Computed values

a free-standing (111) film of 4 cation layers cut from polar orthorhombic (Pca21) ZrO2, polar axis c, with 4 H2O taken up on each face and 1 × (H⁺ taken off on the positive face and H⁺ added on the negative face) per 46 Å² cell; one-shot HSE06 on r²SCAN+rVV10 orbitals and geometries (remark: not checked against measurements); surface formation energy (mean of both faces, relative to the crystal and free H2O at 0 K) -0.18 J m⁻²; total energy referenced to the bulk monoclinic (P21/c) crystal and isolated H$_{2}$O molecules at T = 0 K -1.9 meV per cation; E$_{rel}$ of the parent crystal (reference: bulk monoclinic P21/c) 62.4 meV per cation; H$_{2}$O adsorption energy per cell relative to the bare film (negative = favorable) -7.991 eV